Computed values

- NdPaO4 [P4/mmm]: r2SCAN (remark: 4f moments left out) magnetization M 0.00 μB per atom
- rhombohedral Mg2Be2P2S [R-3m, No. 166]: r2SCAN 1/α at 30.4 nm (TDDFT) 372.7 nm, 1/α at 58.4 nm (TDDFT) 37.5 nm, reflectance at a wavelength of 30.4 nm from time-dependent density functional theory 0.16 %, reflectance at a wavelength of 58.4 nm from time-dependent density functional theory 8.1 %, optical penetration depth at 30.4 nm divided by that at 58.4 nm 9.9